First-principles data

tetragonal (P42/nmc) HfO2 with Lu on 6.25% of the cation sites and compensating vacancies on 1.56% of the O sites, clamped to the polar phase's (111) plane at +2% biaxial strain, in its own lowest orientation, one quasi-random Hf30Lu2O63 cell; r²SCAN+rVV10 (remark: the tetragonal cell is distorted, and is tetragonal only on average); effective coordination number of Lu 7.3; mean bond length of Lu 2.288 Å; effective coordination number of Hf 6.5; mean bond length of Hf 2.132 Å; effective coordination number of O 3.4; mean bond length of O 2.141 Å